When a single Ti adatom on 1.5% biaxially tensile-strained Cu(110) is calculated with transition-state theory on PBEsol with r2SCAN+rVV10's prefactor (remark: not checked against measurements; the adatom is metastable, as it's lower once it enters or rearranges the surface; the prefactor is assumed, and may be tenfold off), the kex per path, adatom ↔ surface atom (T = 25 °C) is 3.3e+09 s⁻¹, the kex per path, adatom ↔ surface atom (T = 100 °C) is 1.3e+10 s⁻¹ and the kex per path, adatom ↔ surface atom (T = 250 °C) is 5.8e+10 s⁻¹.